| Crystal | System | Functional | Remark | Result |
|---|---|---|---|---|
| parallel bilayer of GaSe-type AlSe on SnS2 in AbC CaaC stacking | stacking listed bottom to top, anions in uppercase, layers strained to a common in-plane lattice constant | optB86b-vdW | not checked against measurements; sensitive to the choice of valence shells | energy relative to AbC AbbA stacking 76.95 meV per unit cell; spacing of the atomic planes bounding the van der Waals gap 3.759 Å |
| a parallel bilayer of GaSe-type AlSe on HfSe2 midway between AbC AbbA and AbC BccB stacking | sites lettered from the bottom, anions in capitals, strained to a common lattice | HSE06-D3(BJ) on r²SCAN+rVV10 geometries | not checked against measurements; sensitive to the layer spacing, which this method didn't relax | energy relative to AbC AbbA stacking 30.91 meV per unit cell |
| a bilayer of GaSe-type GaInS2 (S-Ga-In-S from the bottom) on ZrS2 midway between AbC AbbA and AbC BccB stacking | sites lettered from the bottom, anions in capitals, strained to a common lattice | LDA | not checked against measurements | energy relative to AbC AbbA stacking 27.69 meV per unit cell; spacing of the atomic planes bounding the van der Waals gap 3.000 Å; electrostatic potential step Δφ across the slab (vacuum above minus below) -328.0 mV |
| a bilayer of GaSe-type GaInSe2 (Se-Ga-In-Se from the bottom) on SnSe2 with its upper layer shifted 7/12 of the cell's long diagonal from AbC CaaC stacking | sites lettered from the bottom, anions in capitals, strained to a common lattice, AbC AbbA is at 1/3 | r²SCAN+rVV10 | not checked against measurements | energy relative to AbC AbbA stacking 11.68 meV per unit cell; spacing of the atomic planes bounding the van der Waals gap 3.268 Å; electrostatic potential step Δφ across the slab (vacuum above minus below) -204.7 mV |
| bilayer of GaSe-type Ga2SSe (S-Ga-Ga-Se from the bottom) on SnS2 midway between AbC AbbA and AbC BccB stacking | stacking listed bottom to top, anions in uppercase, layers strained to a common in-plane lattice constant | rev-vdW-DF2 | not checked against measurements; sensitive to the choice of valence shells | energy relative to AbC AbbA stacking 18.52 meV per unit cell; spacing of the atomic planes bounding the van der Waals gap 3.154 Å |